First-principles data

| formula | symmetry | case | theory | remark | theoretical energy gap [eV] |
|---|---|---|---|---|---|
| tetragonal Na2ClF (110) surface | P4/mmm, tetragonal | 13.3 Å film | PBE+D3(BJ) | - | 4.97 |
| monoclinic Ge2Sb2Se2TeS2 | Cm, monoclinic | - | DFT (PBEsol) | doubtful | 0.00 |
| tetragonal ordered Mg0.5Cd0.5S (110) surface | P4/mmm, tetragonal | 15.9 Å film | DFT (PBE) | - | 0.32 |
| orthorhombic ordered Mg0.25Cd0.75O (010) surface | Amm2, orthorhombic | 4.3 Å film | PBE+D3(BJ) | - | 0.00 |